We ran DFT-r2SCAN on trigonal TiNi₂Si₆ (space group P-3m1) and found that its lattice constant a is 3.698 angstrom, its length of lattice vector c is 10.70 angstrom, its density is 4.376 g/cm3, its mean nearest-neighbour distance is 2.341 angstrom and its shortest interatomic distance is 2.281 angstrom.
We ran DFT-PBEsol on Rh substituting for Ti in ramsdellite TiO2 (space group Pnma) (1 in 8) and found that its lattice constant a is 9.460 angstrom, its b lattice parameter is 2.954 angstrom, its length of lattice vector c is 4.857 angstrom, its average distance from the impurity site to the 6 nearest atoms is 1.983 angstrom and its volumetric strain based on volume per atom is 0.214 %.
We ran DFT-HSE06 on orthorhombic LaAuZn₂ (space group Cmcm) (remark: doubtful: it includes the strain energy of another functional's geometry) and found that its ΔHf is -0.6 eV/atom.
When a neutral La interstitial in La3Pt2Cu2Ge4 (space group Immm) (33-atom cell, from the pure elements) is calculated with DFT-r2SCAN, the E_form is 2.7 eV.
When a Ti dopant on a Cu site (Ti_Cu) in T′-La₂CuO₄ (substitution level 1/5) is calculated with DFT-r2SCAN, the DOS near EF (about ±0.4 eV) is 0.111 states/eV per atom, the spin polarisation in the vicinity of the Fermi level is 9.90 %, the net magnetic moment of the simulation cell (spin only) is 1.958 μ_B and the maximum local spin moment is 0.553 μ_B.
We ran DFT (LDA) on neutral antisite Hg on the P sublattice (Hg_P) in rhombohedral Cs₄HgP₂ (space group R-3m) (28-atom host supercell, chemical potentials taken from the elemental phases) (remark: doubtful: it includes the strain energy of another functional's geometry) and found that its E_form is 1.2 eV.
We ran DFT-r2SCAN on L11 PdAg (space group R-3m) and found that its DOS near EF (about ±0.4 eV) is 0.436 states/eV per atom.
When an Y dopant on a Ta site (Y_Ta) in 1T-TaS₂ (substitution level 1/9) is calculated with DFT-HSE06, the DOS near EF (about ±0.4 eV) is 0.359 states/eV per atom.
We ran DFT-HSE06 on a Sc dopant on an Y site (Sc_Y) (next to 7 Pd) in orthorhombic Y₄Pd₃Cu (space group Pmm2) (substitution level 1/16) and found that its substitution energy E_sub is 0.2 eV.
When a Pt dopant on a Nb site (Pt_Nb) in CrB-type NbB (substitution level 1/14) is calculated with r2SCAN+D3(BJ)+SOC, the DOS near EF (about ±0.4 eV) is 0.294 states/eV per atom.
When a neutral H interstitial in La5Pb3S (space group P63/mcm) (36-atom cell, from the pure elements) is calculated with DFT-r2SCAN, the E_form is -0.4 eV.
When Zn substituting for Ge in rutile GeO2 (space group P42/mnm) (1 in 16) is calculated with r2SCAN+rVV10 (remark: doubtful: the moment doesn't fit the electron count, so bands are partly filled on this k-mesh), the net magnetic moment of the simulation cell (spin only) is 1.139 μ_B and the maximum local spin moment is 0.202 μ_B.